Simulation summary

crystal, space group, case, method, electron affinity [eV]
ScTlGeBr₆, #149, "(11-20) facet, thickness t = 14.0 Å", TM, 3.60